First-principles data

ZnPtBa in P6₃/mmc, hexagonal, neutral Zn on the Pt site, 36-atom cell, from the pure elements | DFT-HSE06 (remark: doubtful: it includes the strain energy of another functional's geometry) | ΔEf 1.85 eV
Gd2S3-type scandia (1 0 0) surface in Pnma, orthorhombic, 8.4 Å film | mBEEF (remark: doubtful: it includes the strain energy of another functional's geometry) | E_surf 0.65 J m-2
Ni₃Co in C2/m, monoclinic | DFT-PBEsol | magnetization M 0.87 μ_B/atom; vs experiment: Co0.25Ni0.75 (alloy, Fm-3m): saturation moment per atom = 0.89 μB
SnTi₂ (0 0 1) surface in I4/mmm, tetragonal, 13.5 Å film | DFT-r2SCAN | DOS within ~0.2 eV of EF 1.580 states/eV per atom
Hf₂ScSi₂ (1 0 0) surface in P4/mbm, tetragonal, 7.0 Å film | r2SCAN+SOC | vacuum work function 3.67 eV
Al₅Ni₂Ti (1 0 0) surface in I4/mmm, tetragonal, 3.9 Å film | r2SCAN+rVV10 | vacuum work function 4.48 eV
Sn₂IrRhCa (1 0 0) surface in P4/nmm, tetragonal, 6.6 Å film | vdW-DF3-opt1 | vacuum work function 4.16 eV
Pd₂BaP₄ (1 0 0) surface in I4/mmm, tetragonal, 6.8 Å film | DFT-r2SCAN | E_surf 0.57 J m-2
Ga₆Ni₄Ba in P6̄m2, hexagonal, neutral interstitial H, 33-atom cell, from the pure elements | r2SCAN+rVV10 (remark: doubtful: a label or description may not fit the structure that was computed) | ΔEf 0.03 eV
Ni₄Pd₄Mn in I4/mmm, tetragonal | DFT-r2SCAN | volume per atom 13.0 Å3/atom
Sr2FeNbO6 in Fm-3m | DFT-HSE06 (remark: not the ground state) | calculated largest gap near EF 2.653 eV | calculated ε(lowest unoccupied) − ε(highest occupied) 2.653 eV | maximum site-projected spin moment 4.187 μ_B; vs experiment: band gap = 2.06 eV (cubic double perovskite)
CoIr₂Ru (0 1 0) surface in Cm, monoclinic, 6.7 Å film | DFT-PBEsol (remark: doubtful) | magnetization M 0.45 μ_B/atom
SrPdTe in I41md, (110) surface, 4.7 Å film | SCAN+rVV10 | E_vac − E_VBM 3.88 eV
Al₃V₂ in C2/m, monoclinic, neutral Al on the vanadium site, 30-atom cell | HISS | DOS within ~0.4 eV of EF 0.271 states/eV per atom
Ti4PdS8 in C2/m | GFN1-xTB (tight binding) | DOS within ~0.4 eV of EF 1.833 states/eV per atom
FeLiCs₂Cl₆, thin (110)-oriented layer, about 14 Å thick, with Br for the outermost Cl | DFT-r2SCAN | calculated band gap 0.47 eV
ScTeI in Pmmn, orthorhombic, 2D sheet, 3 layers | rVV10 (remark: doubtful) | average electron effective mass 1.03 m_0
Sn₂Ir₂Zn (101̄1) surface in P3̄m1, trigonal, 12.4 Å film | DFT-HSE06 | vacuum work function 4.63 eV
Ga₃NiMg₂ in Cmcm, orthorhombic | DFT (LDA) (remark: doubtful: it includes the strain energy of another functional's geometry) | ΔEf -0.21 eV atom⁻¹
Pb₆S₂SeTe₃ (0 1 0) surface in C2/m, monoclinic, 13.2 Å film | HISS | E_vac − E_CBM 3.53 eV
Zn₂MgS₂Te in Imm2, orthorhombic, Li replacing Mg, 1 in 5 | DFT (LDA) (remark: doubtful: it includes the strain energy of another functional's geometry) | substitution energy E_sub 0.31 eV
Ir₃Cr (1 0 0) surface in Pmmn, orthorhombic, 8.5 Å film | DFT-PBEsol | magnetization M 0.15 μ_B/atom
N2S3Cl2, As substituting for S (site 3 of 3) in a sheet, 1 in 15 | DFT (LDA) (remark: doubtful) | E_vac − E_CBM 4.83 eV
CuFeHf₂ (1 1 0) surface in P4/mmm, tetragonal, 4.4 Å film | HSE12 | magnetization M 0.12 μ_B/atom
Li3BaNb4O12 in Im-3, neutral O interstitial, 40-atom cell | DFT-r2SCAN | DOS within ~0.4 eV of EF 0.000 states/eV per atom
BiTe₂ in C2/m, monoclinic, S replacing Te (site 3 of 4), 1 in 24 | PBEsol+D3 (remark: doubtful: it includes the strain energy of another functional's geometry) | substitution energy E_sub -0.28 eV
InCd₂Sc₃O₈ in Cm, monoclinic, neutral vacant O site (site 8 of 8), 28-atom cell, from the pure elements | MS0 (remark: doubtful: it includes the strain energy of another functional's geometry) | ΔEf 2.72 eV
Cu₃SiTe₄ in I4̄2m, tetragonal | EV93 | DOS within ~0.4 eV of EF 0.461 states/eV per atom
AgNi₆S₈ in R3̄, rhombohedral, Se replacing S (next to 1 Ag and 3 Ni), 1 in 16 | DFT-HSE06 (remark: doubtful: it includes the strain energy of another functional's geometry) | substitution energy E_sub 0.17 eV
C15 Co₂Nb, vanadium replacing Co, 1 in 16 | DFT-PBEsol | index of refraction n for 589 nm light 3.088 | index of refraction n for 193 nm light 0.980
AgLaMg₂ in F4̄3m, cubic, Zn replacing Mg (next to 4 Ag and 4 Mg), 1 in 16 | DFT-r2SCAN | unit-cell parameter a 7.293 angstrom | avg. dopant–NN distance (8 neighbors) 3.117 angstrom | relative variation of the volume per atom -1.202 %
La2Ni2Zn in Immm, (100) surface, 6.5 Å film | DFT-HSE06 (remark: doubtful: it includes the strain energy of another functional's geometry) | E_surf 0.99 J m-2